DFT results

[r2SCAN] LiNi4O5 in I4/m: ρ = 6.13 g/cc, E_compound − E_competing phases = 29 meV/atom, cohesive energy E_c = 4.74 eV atom⁻¹, D(E_F) = 0.29 per eV per atom
[r²SCAN+rVV10] Tl2I3Br in P4/mmm: low-frequency dielectric constant = 23
[r2SCAN] BaNdO(BO3) in Amm2: formation energy per atom = -3.2 eV atom⁻¹
[time-dependent r²SCAN] LiMoRh6 in P-6m2: main peak position of the TDDFT energy-loss function = 29.1 eV
[perturbation theory for the dielectric response (r²SCAN)] Zn2GaTe2Cl3 in C2: high-frequency relative permittivity used in polaron modelling = 4.44
[HSE06] defect chalcopyrite CdIn2Te4 in I-4: calculated smallest valence-to-conduction band separation at the same k-point = 1.67 eV; vs measured: smallest direct gap 1.25 eV (293 K, unpolarized, optical absorption)
[r2SCAN] ReBe12 in I4/mmm: charge-current spin polarization P_j (majority spin positive) = 0.0 %, minimum plasma frequency over all directions = 4.35 eV, largest principal plasma frequency = 4.97 eV, ρ_0λ = 15.9 10⁻¹⁶ Ω m², lowest principal value of the ρλ tensor = 13.8 10⁻¹⁶ Ω m², worst-axis ρλ product = 17.2 10⁻¹⁶ Ω m²
[r2SCAN] ScMo2C3 in P6_3/mmc: ρ = 6.99 g/cc, cohesive energy E_c = 6.71 eV atom⁻¹, D(E_F) = 0.402 per eV per atom